First-principles data

O/Tc(0001) adsorption system | r2SCAN (our DFT code, free layers: 2, k points: 12, layers: 6, vacuum ang: 18) | O adsorption energy at 1/4 ML coverage -3.90 eV | adsorption energy E$_{ads}$ of the O added between 1/4 and 1/2 ML -3.62 eV | change in surface work function upon adsorption of 1/4 ML 0.30 eV | out-of-plane O vibration frequency at 1/4 monolayer 527 cm⁻¹
Si hopping along Si⁰-Si²⁺-O at a Si(110)/SiO2 interface, model C (entry 49: Si-Si 2.38 Å, Si-O-Si 141°) at -5.0% strain | PET-MAD (a learned potential) | formation energy referenced to the atom in crystalline Si 4.45 eV | activation energy for migration 0.167 eV
Ru(10$\bar{1}$3) GB with S_i at site 1 and S_Ru at the large-volume site | r2SCAN | segregation energy normalised per defect -1.56 eV | grain boundary energy -1.44 J m⁻² | grain boundary excess volume 1.31 Å | specific resistance γ$_{R}$ 0.7071 fΩ m²
a Σ3(112) grain boundary in Cu | PET-MAD (a learned potential, grain ang: 22, relaxed ang: 16) | grain boundary energy 0.647 J m⁻² | grain boundary excess volume 0.0928 Å
P migration along Si³⁺-O-Si⁴⁺ at the Si(110)/SiO$_{2}$ interface under +4.4% strain (model A, across site 19, Si-O-Si angle 143°) | HSE06 (VASP, on a learned potential's structure) | reaction energy ΔE for the diffusion step 0.0637 eV | activation energy for migration 1.14 eV
Ga-doped a-Ti$_{0.50}$Si$_{0.50}$/Si contact (sample 1, dopant on Si site 3 in plane 3, with 4 Si neighbors) | r2SCAN (VASP, relaxed) | dopant segregation energy referenced to the bulk -0.691 eV | electron barrier height shift 0.309 eV | volume change on adding the dopant -1.32 Å³
interfacial B diffusion step along O-Si⁴⁺-O in thick Si(001)/SiO$_{2}$ with interface roughness (model C, site 20, θ(Si-O-Si) = 135° and 123°, q = +1) | PET-MAD (a learned potential) | reaction energy ΔE for the diffusion step 0.270 eV | activation energy for migration 2.13 eV
In impurity occupying Si site 1 in layer 1 of an amorphous Ti$_{0.50}$Si$_{0.50}$ contact to Si (2 Ti and 3 Si neighbors, wide sample 1) | r2SCAN (VASP, unrelaxed, spin orbit: False) | dopant segregation energy referenced to the bulk -0.673 eV | electron barrier height shift -0.0448 eV
amorphous SiO$_{2}$ (structure E) with Li moving from O via Si⁴⁺ to O-site P (around site 20, Si-O-Si bridge angles 120° and 127°) | r2SCAN (CP2K, on a learned potential's structure) | reaction energy ΔE for the diffusion step -0.198 eV | activation energy for migration 0.534 eV
insertion of Al(CH$_{3}$) into the H$_{3}$Si–SiH$_{3}$ bond | CCSD(T) (PySCF, jul-cc-pV(D+d)Z) | barrier to insertion 107.14 kJ mol⁻¹ | energy of reaction -96.14 kJ mol⁻¹ | singlet–triplet gap of the inserting species 198.09 kJ mol⁻¹
O/Pd(111) after exposure to 30 L of O$_{2}$ at 200 K | kinetic Monte Carlo on PET-MAD (a learned potential) | oxygen coverage 0.61 ML
antimony jump along the 142° Si(II)–O–Si(II) linkage (no. 14) in Si(001)/SiO$_{2}$ interface model A at a strain of -1.4% | HSE06 (VASP, on relaxed structures) | formation energy referenced to the atom in crystalline Si 2.62 eV | activation energy for migration 0.232 eV